According to r2SCAN, Zn at the (11-24)[1-100] symmetric tilt grain boundary in hcp Ru (substituting for Ru 1.2 Å from the boundary plane, one solute atom per 0.65 nm²) (remark: this method missed its lab check) has an E_seg vs. substitutional solute in bulk Ru (E_seg < 0: segregation favored) of -0.53 eV.